Calculated properties

[r2SCAN] Ba2InTe4 in P21/m, Y substituting for Ba (11-fold site), 1 in 8 (remark: doubtful: the cells may differ in a second way, such as a distortion that only some of them made, so their differences needn't come from the stated change): substitutional energy = 1.2 eV
[PBEsol] angelellite (Fe4As2O11) in No. 2, Mn incorporated on the Fe sublattice (site 2 of 2), on 1 of 8 sublattice sites (remark: not the ground state): substitutional energy = -1.5 eV
[TM] cubic zinc sulfide, Sn incorporated on the Zn sublattice, on 1 of 16 sublattice sites (remark: doubtful: it includes the strain energy of another functional's geometry): substitutional energy = 2.1 eV
[PBEsol] cubic YRh7 in No. 225, Pd incorporated on the Rh sublattice (next to 12 Rh), on 1 of 28 sublattice sites: substitutional energy = 0.3 eV
[MACE-MPA-0 (machine-learned potential)] trigonal Ti3TaGa2N2 in No. 156, Sn incorporated on the Ti sublattice (site 2 of 3), on 1 of 12 sublattice sites: substitutional energy = 3.8 eV
[HSE06] triclinic ordered Sn0.4Ge0.2Si0.4 in No. 1, Al incorporated on the Si sublattice (site 2 of 4), on 1 of 12 sublattice sites (remark: doubtful: it includes the strain energy of another functional's geometry): substitutional energy = 0.6 eV
[HSE06] Nb4MoCN4 in P3m1, Ta substituting for Nb (site 2 of 4), 1 in 16: substitutional energy = 0.0 eV
[MACE-MPA-0 (machine-learned potential)] trigonal NiAgCu2In2 in No. 156, Pd incorporated on the Ag sublattice, on 1 of 6 sublattice sites: substitutional energy = -0.8 eV
[r2SCAN] tetragonal zirconium germanate in No. 88, Sc incorporated on the Ge sublattice, on 1 of 8 sublattice sites: substitutional energy = -2.4 eV
[r2SCAN] Cu2Al2S3Te in C2, As substituting for Te, 1 in 4: substitutional energy = 0.8 eV
[PET-MAD-S 1.6 (machine-learned potential)] rhombohedral YPd4Al3 in No. 166, Ge incorporated on the Al sublattice (7-fold site), on 1 of 12 sublattice sites: substitutional energy = 0.6 eV
[PET-OMat-S (machine-learned potential)] cubic TiVWMn in No. 216, Li incorporated on the Mn sublattice, on 1 of 8 sublattice sites: substitutional energy = 1.9 eV
[rMS-RPBEl] hexagonal trivanadium tetrasulfide in No. 176, Sn incorporated on the vanadium sublattice, on 1 of 12 sublattice sites (remark: doubtful: it includes the strain energy of another functional's geometry): substitutional energy = 3.7 eV
[MACE-MPA-0 (machine-learned potential)] tetragonal MgLaPt in No. 129, Ir incorporated on the Pt sublattice, on 1 of 8 sublattice sites: substitutional energy = 0.7 eV
[HSE06] rhombohedral Cu2Cr3SbS8 in No. 166, Ag incorporated on the Cu sublattice, on 1 of 4 sublattice sites (remark: doubtful: it includes the strain energy of another functional's geometry): substitutional energy = 0.7 eV
[PBEsol] monoclinic Ga5AlNP5 in No. 6, In incorporated on the Ga sublattice (site 4 of 5), on 1 of 10 sublattice sites: substitutional energy = 0.6 eV